triclinic Na3B7O12 (P-1) was studied in Boltzmann equation in r2SCAN, where its share of the lattice thermal conductivity that is tunnelling between modes at 300 K by the Boltzmann equation in r2SCAN equals 32.80 %, its ratio of the best direction's lattice thermal conductivity to the worst's at 300 K by the Boltzmann equation in r2SCAN equals 1.54, its lattice thermal conductivity in its worst direction at 300 K by the Boltzmann equation in r2SCAN equals 1.47 W/(m K), its mean width of the phonons, as a share of their frequency, at 300 K by the Boltzmann equation in r2SCAN equals 3.55 % and its mean lattice thermal conductivity in r2SCAN at 300 K equals 1.82 W/(m K).
Within Boltzmann equation in r2SCAN+rVV10, SnGe3Te4 (R3m) is found to have a share of the lattice thermal conductivity that is tunnelling between modes at 300 K by the Boltzmann equation in r2SCAN of 7.67 %, a ratio of the lattice thermal conductivity in r2SCAN with dispersion forces at 300 K in the best direction to that in the worst of 1.23, a lattice thermal conductivity in r2SCAN with dispersion forces at 300 K in the worst direction of 2.03 W/(m K), a mean width of the phonons, as a share of their frequency, in r2SCAN with dispersion forces at 300 K of 2.1 % and a mean lattice thermal conductivity at 300 K by the Boltzmann equation in r2SCAN of 2.35 W/(m K).
ceria (CeO2) (Fm-3m) was studied in Boltzmann equation in r2SCAN, where its share of the lattice thermal conductivity that is tunnelling between modes at 300 K by the Boltzmann equation in r2SCAN equals 3.71 %, its ratio of the best direction's lattice thermal conductivity to the worst's at 300 K by the Boltzmann equation in r2SCAN equals 1.00, its lattice thermal conductivity in its worst direction at 300 K by the Boltzmann equation in r2SCAN equals 13.94 W/(m K), its mean width of the phonons, as a share of their frequency, at 300 K by the Boltzmann equation in r2SCAN equals 2.23 % and its mean lattice thermal conductivity in r2SCAN at 300 K equals 13.94 W/(m K). When it is measured, the thermal conductivity is 12.1 W/(m K) (ceramic, 99+% pure, density 7.0 g/cm3).
Within Boltzmann equation in r2SCAN, ZrCuSiAs-type LaZnAsO is found to have a share of the lattice thermal conductivity that is tunnelling between modes at 300 K by the Boltzmann equation in r2SCAN of 3.00 %, a ratio of the best direction's lattice thermal conductivity to the worst's at 300 K by the Boltzmann equation in r2SCAN of 2.45, a lattice thermal conductivity in its worst direction at 300 K by the Boltzmann equation in r2SCAN of 3.12 W/(m K), a mean width of the phonons, as a share of their frequency, at 300 K by the Boltzmann equation in r2SCAN of 2.00 % and a mean lattice thermal conductivity in r2SCAN at 300 K of 6.12 W/(m K).